Simulation summary

Pb2Sb2O4ICl (Amm2)
functional: LDA
electron effective mass m*: 0.42 m0

MgMnW2O8 (P-1), (2+2) SL
functional: HSE06
remark: not the ground state
electron effective mass m*: 2.01 m0

Ba2SrMgSe2S2 (P2/m), (2+2) SL
functional: HSE06
electron effective mass m*: 0.44 m0

SrLiSbTe3 (P21/m)
functional: AM05
electron effective mass m*: 0.18 m0

CuAgC4N6 (C2/m), 1 + 1 superlattice
functional: rev-vdW-DF2
remark: doubtful: it relaxed to a cell whose proportions differ from the given one's by over 8%
electron effective mass m*: 0.39 m0

2H delafossite copper aluminum dioxide
functional: HSE06
electron effective mass m*: 0.68 m0

cubic perovskite lanthanum aluminium oxide
functional: rSCAN
electron effective mass m*: 0.55 m0

Na2SrCaSb2 (P-4m2), 2 + 2 superlattice
functional: r2SCAN
remark: doubtful
electron effective mass m*: 0.60 m0

LN-type zinc tin trioxide
functional: mBJ
electron effective mass m*: 0.30 m0

SnPbSb2O4ICl (Amm2), 1 + 1 superlattice
functional: HSE06
remark: doubtful: the result may have an error that comes from the set-up or the analysis
electron effective mass m*: 0.44 m0

delafossite silver aluminium oxide (R-3m)
functional: HSE06
electron effective mass m*: 0.51 m0

CuBSeS (I212121), (1+1) SL
functional: r2SCAN
remark: doubtful
electron effective mass m*: 0.43 m0

Rb2SrCaAsP (Pm), (2+2) SL
functional: PBEsol
electron effective mass m*: 0.24 m0

MgAl2Se2S2 (C2), (1+1) SL
functional: r2SCAN
electron effective mass m*: 0.44 m0

Cs2AuCuSe2 (C2/m)
functional: PBEsol
electron effective mass m*: 0.34 m0

BaMgBiH (P4/nmm)
functional: SOGGA
electron effective mass m*: 0.30 m0

ordered Ba0.5Sr0.5O2 (C2/m), (1+1) SL
functional: AM05
electron effective mass m*: 0.57 m0

aluminium orthovanadate (Fd-3m)
functional: PBEsol
electron effective mass m*: 2.76 m0

Tl2K2SeS (P21/c), (2+2) SL
functional: r2SCAN
electron effective mass m*: 0.55 m0

LaBrClI (Pm), (1+1) SL
functional: HSE06
electron effective mass m*: 1.10 m0

Zn2Cd2SSeTe2 (P-4), 2 + 2 superlattice
functional: r2SCAN
electron effective mass m*: 0.11 m0

InAlSe3 (R3m)
functional: r2SCAN+D3(BJ)
electron effective mass m*: 0.17 m0

β-cristobalite-type germanium(IV) oxide (I-42d)
functional: r2SCAN
electron effective mass m*: 0.48 m0

RbBaP (F-43m)
functional: r2SCAN
electron effective mass m*: 0.27 m0